formula & space group & functional & remark & net magnetic moment [μB per atom] \\
\hline
RbTiCl3 & C2/c & r2SCAN+U+rVV10 & - & 0.00 \\
Co5Mo7N12 & P-31m & r²SCAN & the magnetic order is undecided & 0.13 \\
BiLa$_{3}$Se$_{3}$ & R3c & r2SCAN+rVV10 & - & 0.00 \\
La2Os2Zn & C2/c & r²SCAN & - & 0.00 \\
V$_{4}$NbTi & F$\bar{4}$3m & PBE & - & 0.00 \\
Co(SCN)$_{2}$ (cobalt thiocyanate) & P$\bar{1}$ & r2SCAN+rVV10 & - & 0.00 \\
Nb$_{2}$Cs$_{5}$S$_{4}$Br$_{9}$ & Immm & PBE & - & 0.00 \\
PbPtBa$_{2}$ & Cmcm & PBE & - & 0.00 \\
ScRbO$_{2}$ & R$\bar{3}$m & HSE06 & - & 0.00 \\
LaAg$_{2}$KTe$_{4}$ & I4mm & r2SCAN+rVV10 & - & 0.00 \\
CaBeO2 & P3121 & r²SCAN & - & 0.00 \\
ZnPt$_{2}$Zr & Fm$\bar{3}$m & r²SCAN & - & 0.00 \\
Mn$_{2}$Y$_{3}$Li$_{2}$Te$_{8}$ & R$\bar{3}$m & PBE & - & 0.60 \\
Te$_{2}$O$_{5}$ (ditellurium pentoxide) & P2$_{1}$ & PBE & - & 0.00 \\
NbMnLa$_{2}$O$_{6}$ & P2$_{1}$/c & r2SCAN+U & - & 0.40 \\
La$_{2}$Ba$_{3}$Si$_{3}$ & P6$_{3}$/mcm & r²SCAN & - & 0.00 \\
Sr2AlSbO6 & I4/mmm & r²SCAN & - & 0.00 \\
ZnMnF4 & P21/c & r2SCAN+U & - & 0.00 \\
VP$_{2}$O$_{7}$ & P1 & r2SCAN+U & - & 0.00 \\
Ru$_{2}$ReTa$_{3}$ & P$\bar{3}$m1 & PBE & - & 0.00 \\
TiMnCsBr$_{6}$ & P312 & r2SCAN+U+rVV10 & the magnetic order is undecided & 0.67 \\
CrCa$_{2}$Cl$_{6}$ & C2 & r2SCAN+U & the magnetic order is undecided & 0.44 \\
Al$_{2}$BiGdO$_{6}$ & R3 & r²SCAN & the magnetic order is undecided & 0.70 \\
Pb$_{6}$CrLiS$_{2}$ & Cm & PBEsol & - & 0.00 \\